According to r2SCAN meta-GGA, GeS2 in I-42d (+2.4% biaxial strain in the (110) plane, other dimensions held) has a lowest optical phonon at the zone centre (negative if imaginary) of 93.73 cm⁻¹.